First-principles data

Task: estimate the PBEsol + dilute-defect thermodynamics result for NbSi2 [P6_222] (off-stoichiometric, +0.2 at.% Si) (remark: the same calculation in r2SCAN missed its lab check on diffusion in compounds; a lower path may exist).
Answer: effective E_a of diffusion by the Nb vacancy mechanism at 300 °C, basal plane, sum of formation and migration energies 5.14 eV, Q_eff ⊥ c (300 °C, Nb antisite-vacancy pair, formation + migration) 10.95 eV, Q_eff ⊥ c (300 °C, Si antisite-vacancy pair, formation + migration) 4.50 eV, total effective activation energy for diffusion perpendicular to the c axis by vacancy pairs (divacancies) at 300 °C, formation plus migration 6.10 eV and effective activation energy for Nb interstitial-mediated diffusion in the basal plane at 300 °C (formation + migration) 9.13 eV